{"formula": "CoNiCuPd", "sg": "Pmm2", "xc": "PBEsol", "remark": "doubtful: it includes the strain energy of another functional's geometry", "alloy formation enthalpy from the Pmm2 parent compounds CoNiCu2 and CoNiPd2 [meV per atom]": -18.25}